Calculated properties

We ran r²SCAN+rVV10 on one HCl molecule in hydrogenated amorphous carbon (a-C:H) with 36% H (modelled as C96H54) (at one cell's lowest site, centred 2.66 Å from the nearest atom of the undisturbed glass, closest contact H to C 1.99 Å) (remark: not checked against measurements; the glass is a bond-switching model; for the intact gas, which may also react with the glass) and found that its binding energy of the dissolved species in the host (free gas as zero, negative if bound) is -0.63 eV and its ZPE term in the dissolution energy is 0.04 eV. When one He atom in amorphous SiBCN with 8% H (modelled as Si28B24N54C8H10) (at one cell's lowest site, centred 2.6 Å from the nearest atom of the undisturbed glass, closest contact He to H 2.60 Å) is calculated with rev-vdW-DF2 on r²SCAN+rVV10 geometries (remark: not checked against measurements; the glass is a bond-switching model), the binding energy of the dissolved species in the host (free gas as zero, negative if bound) is -0.05 eV. When the point defect Ag_Co in CoSi2 (space group #225) is calculated with optB86b-vdW on r²SCAN geometries (remark: not checked against measurements), the solution energy of Ag relative to bulk Ag and bulk Co is 2.91 eV. When an extra Y atom in organosilicate glass (SiCOH) with two methyl groups to three Si (charge 0, mean over cells' lowest sites) is calculated with r²SCAN+rVV10 on r²SCAN geometries (remark: not checked against measurements; the glass is a bond-switching model), the solution energy relative to bulk Y is 0.84 eV and the insertion energy relative to an isolated Y atom is -3.49 eV. We ran DFT (r2SCAN) on an interstitial Co atom in a-SiC:H with 42% H (net charge +1, Fermi energy at midgap, cell average over ground-state sites) (remark: not checked against measurements; the glass is a bond-switching model) and found that its solution energy relative to bulk Co is 2.26 eV and its insertion energy relative to an isolated Co atom is -2.37 eV. When the point defect O_i in TaN (space group #189) (O absorbed from O2 gas into its preferred site, coordinated to 4 Ta and 6 N) is calculated with PBEsol on rescaled r²SCAN geometries (remark: not checked against measurements), the solution energy without ZPE correction is -2.20 eV and the solution energy including r2SCAN zero-point energy is -2.13 eV. When one CH4 molecule in amorphous SiO2 (OH/Si = 1/6, modeled as Si36O75H6) (min.-energy site, 1 cell, d(center–nearest atom) = 3.3 Å in pristine glass, min. contact d(H···O) = 2.73 Å) is calculated with rev-vdW-DF2 on r²SCAN+rVV10 geometries (remark: not checked against measurements; the glass is a bond-switching model), the binding energy of the dissolved species in the host (free gas as zero, negative if bound) is -0.35 eV. We ran r²SCAN+rVV10 on rescaled r²SCAN geometries on the point defect F_i in TiSi (space group #62) (F absorbed from F2 gas into its preferred site, coordinated to 4 Ti and 4 Si) (remark: not checked against measurements) and found that its solution energy without ZPE correction is -0.65 eV and its solution energy including r2SCAN zero-point energy is -0.61 eV. We ran r²SCAN+rVV10 on rescaled r²SCAN geometries on H bound to the Au vacancy in AuAl2 (space group #225) (H coordinated by 4 Al, vacancy formation energy included, H referenced to H2 gas and removed Au to elemental Au) (remark: not checked against measurements) and found that its solution energy without ZPE correction is 3.14 eV and its solution energy including r2SCAN zero-point energy is 3.09 eV. We ran PBEsol on r²SCAN geometries on the point defect Co_Si in WSi2 (space group #139) (element-rich limits at μi = μi(pure element) or where a vacancy formation energy reaches zero, other compounds neglected) (remark: not checked against measurements; may not be converged with the cell's size; the lone guest isn't fully relaxed) and found that its heat of solution of bulk cobalt at the W-rich limit is 1.39 eV and its heat of solution of bulk cobalt at the Si-rich limit is 2.06 eV. When an extra Ru atom in amorphous Zn2SiO4 (charge +4, Fermi level at mid-gap, mean over cells' lowest sites) is calculated with DD-PBE0 on r²SCAN geometries (remark: not checked against measurements; a learned potential made the glass), the insertion energy relative to an isolated Ru atom is -3.32 eV. We ran r²SCAN+rVV10 on one H2 molecule in porous organosilica glass (SiCOH) with Me/Si = 2/3 (simulation cell: Si27C18O45H54) (lowest-energy site in one cell, centered 2.78 Å from the nearest atom of the pristine glass, shortest H–H contact 2.68 Å) (remark: not checked against measurements; the glass is a bond-switching model) and found that its binding energy of the dissolved species in the host (free gas as zero, negative if bound) is -0.10 eV and its ZPE term in the dissolution energy is 0.05 eV. When the point defect F_i in Ti (space group #194) (most favorable position, F 6-fold coordinated by Ti, with respect to F in gaseous F2) is calculated with DFT (r2SCAN) (remark: not checked against measurements), the solution energy without ZPE correction is -3.97 eV and the dissolution energy including zero-point vibrational energy is -3.94 eV. We ran rev-vdW-DF2 on r²SCAN+rVV10 geometries on one Cl2 molecule in SiO2 in non-crystalline form (min.-energy site, 1 cell, d(center–nearest atom) = 3.09 Å in pristine glass, min. contact d(Cl···O) = 3.11 Å) (remark: not checked against measurements; a learned potential made the glass) and found that its binding energy of the dissolved species in the host (free gas as zero, negative if bound) is -0.56 eV. We ran DFT (r2SCAN) on Ru_i in amorphous Ta3N5 (net charge +3, Fermi energy at midgap, cell average over ground-state sites) (remark: not checked against measurements; a learned potential made the glass; the glass settled further in some cells) and found that its solution energy relative to bulk Ru is -0.28 eV and its insertion energy relative to an isolated Ru atom is -6.55 eV. When one H2 molecule in amorphous Si44O66 cell representing SiOₓ at x = 1.5 (min.-energy site, 1 cell, d(center–nearest atom) = 2.94 Å in pristine glass, min. contact d(H···O) = 2.70 Å) is calculated with r²SCAN on r²SCAN+rVV10 geometries (remark: not checked against measurements; the glass is a bond-switching model), the binding energy of the dissolved species in the host (free gas as zero, negative if bound) is -0.05 eV.